Calculated properties

[revPBE] RuNiGa2 (space group P4/mmm), +1.5% shear strain between [100] and [001]: computed band gap = 0.0 eV
[GGA-PBEsol] Al₂Co (space group P3̄m1), ferromagnetic configuration: computed band gap = 0.0 eV